Calculated properties

Task: estimate the PET-MAD-S 1.6 (machine-learned potential) result for In₆P₅As [C222] (under biaxial strain of -0.8% in the (001) plane) (remark: without LO-TO splitting).
Answer: highest-frequency Γ mode without LO–TO splitting 327 1/cm

Task: estimate the PET-OMAD-S (machine-learned potential) result for SiSn [Cm] (under biaxial strain of -1% in the (100) plane).
Answer: E_strained − E_unstrained 1.778 meV per atom and direction-averaged in-plane stress σip (positive for tension) -1.106 GPa

Q: What does PBEsol+D3(BJ) give for Bi4Te3SSe2 [Pm] (-3% uniaxial strain along [001], other dimensions held)?
A: The calculated electronic band gap is 0.36 eV.

Q: What does PBE+U give for Li₃Fe₂Si₂O₈ [Pc]?
A: The formation energy from the elements is -2.53 eV per atom.

Q: What does optB88-vdW give for YScAlN₃ (yttrium scandium aluminum nitride) [C2/m]?
A: The calculated electronic band gap is 0.38 eV.

Q: What does r2SCAN meta-GGA give for CdO (cadmium oxide) [Fm-3m] (ε_[110] = +1.6%, uniaxial)?
A: The lowest optical phonon frequency at Γ (imaginary shown as negative) is 252.0 1/cm.

Task: estimate the DFT-LDA result for Zr₅AsPTe₄ [R3m] (under biaxial strain of +2% in the (0001) plane).
Answer: calculated electronic band gap 0.00 eV

Task: estimate the PET-OMat-S (machine-learned potential) result for RuWCN [P-6m2] (at p = 9 GPa).
Answer: average volume per atom 10.0 A^3/atom

Q: What does DFT (PBE) give for TaNb₂N₃ (tantalum niobium nitride) [Cmcm] (ordering with Cmcm symmetry, 33% of pairs unlike)?
A: The formation energy from the elements is -1.12 eV per atom.

Task: estimate the DFT (PBEsol) result for Li2GeMoO6 [R-3] (at 2 GPa).
Answer: orientationally averaged effective hole mass (harmonic average) 1.877 m_e

Task: estimate the MACE-MPA-0 (machine-learned potential) result for TaNb₂C₃ (tantalum niobium carbide) [Immm] (under biaxial strain of -3.6% in the (100) plane).
Answer: average volume per atom 10.9 A^3/atom

Q: What does DFT (PBE) give for Fe₂OS [C2/m]?
A: The calculated electronic band gap is 0.00 eV.